Computed values

clean ruthenium (0001) surface, reaction Hf(NMe2)4 → C8H23HfN4* + H* (by C-H scission; Hf(NMe2)4 = tetrakis(dimethylamido)hafnium) at a full inhibitor layer of (dimethylamino)trimethylsilane (bound by SiMe3(NMe2) → SiC5H14N* + ½ H2; 1.9 per nm²), slab cell with a surface area of 1.57 nm² | r2SCAN+rVV10 (remark: the inhibitors move aside, over an unknown barrier) | Bader charge of the reacting Ru atom at the transition state: 0.02 e | Bader charge of the reacting C atom at the transition state: 0.34 e | Bader charge of the reacting H atom at the transition state: -0.14 e
surface step BHOC(CH₃)(CHC(CH₃)(O))* → BOC(CH₃)(CHC(CH₃)(O))* + H* on the Rh(211) surface | rev-vdW-DF2 (remark: this method missed its lab check; a bond is so stretched that an adsorbate may be little more than its pieces) | activation barrier from the adsorbed reactant: 0.00 eV
the aqueous cleavage of the Si-Si bond of Si(SiH3)2(OH)-SiH3 (a cluster model of silicon) by HF2⁻, 4 further explicit waters, etchant at 1 mol/L, an alternative to the lowest path found, associative path | ωB97M-V/C-PCM//B3LYP-D4 (remark: this method missed its lab check) | Gibbs energy barrier at 25 °C (largest rise from the reactants or any minimum reached first): 79.8 kJ/mol
C49 TiSi₂, (110)-oriented single crystal, current direction [001], completely diffuse boundary scattering at the surfaces | r2SCAN + a Boltzmann size-effect model (remark: not checked against measurements; its bulk resistivity comes from a calculation that missed its lab check) | thin-film resistivity at 295 K (5 nm thick): 28.5 μΩ cm | thin-film resistivity at 295 K (10 nm thick): 21.2 μΩ cm | thin-film resistivity at 295 K (20 nm thick): 17.1 μΩ cm
Cu4/Ir(111), most stable 3D or vertical isomer | r2SCAN+rVV10 | shortest Cu-Cu distance within the cluster: 2.36 Å | shortest distance to a surface Ir atom: 2.54 Å | net Bader charge on the cluster: 0.63 e | net Hirshfeld spin moment on the cluster: 0.0 μB | adhesion energy against the free cluster frozen in this shape (positive if bound): 8.75 eV
the reaction CH3C(CH3)N* → CH3C(CH2)N* + H* on Mo(321) | RPBE//rev-vdW-DF2 | activation barrier from the adsorbed reactant: 0.44 eV
tetragonal (P42/nmc) Hf0.5Zr0.5O2 with Lu on 12.5% of the cation sites and compensating vacancies on 3.12% of the O sites, stress-free, one quasi-random Hf14Zr14Lu4O62 cell | LDA (remark: the same calculation in r2SCAN+rVV10 missed its lab check) | energy relative to the polar Pca21 phase: -24.4 meV per formula unit
Cu (Fm-3m, No. 225), (111) cleavage through a layer of substitutional Zr on Cu sites, 4.52 Zr atoms/nm² (1 per 4 primitive surface cells), charge-neutral supercell, cleaved between atomic layers 2.06 Å apart | r2SCAN+rVV10 on r2SCAN geometries (remark: the same calculation in r2SCAN missed its lab check) | change in the relaxed work of separation per Zr atom (its segregation energy from the crystal to the new surface, negative if it embrittles): -0.95 eV | relative change in the relaxed work of separation (from the pure crystal's): -18.5 %